{"formula": "Ru(0001), with a quarter layer of O in hcp hollows (2×2)", "case": "Cl atom (bonded to Ti, and to Ru of the surface; one of 2 alike) of intact adsorbed TiCl4, coverage 0.99 per nm²", "xc": "r²SCAN on r²SCAN+rVV10 geometries", "remark": "partly dissociated, with a bond stretched by over 18%; at best metastable, as a reacted form is lower; a bond of the surface opens", "Bader charge of Cl (ground state) [e]": -0.54, "Bader charge of Cl (with the core hole, counting its charge) [e]": -0.01, "adsorbate's gain of Bader electrons with the core hole (which overstates the charge transfer)": 0.59, "range of the initial-state Cl 2p3/2 shifts over the like atoms (highest less lowest) [eV]": 0.12}
{"formula": "Al₂O₃(0001) (α phase, clean surface)", "case": "Cl atom (bonded to B) of intact adsorbed BCl3, coverage 0.73 per nm²", "xc": "r²SCAN on r²SCAN+rVV10 geometries", "remark": "at best metastable, as a reacted form is lower; a bond of the surface opens", "Bader charge of Cl (ground state) [e]": -0.71, "Bader charge of Cl (with the core hole, counting its charge) [e]": 0.01, "adsorbate's gain of Bader electrons with the core hole (which overstates the charge transfer)": 0.16}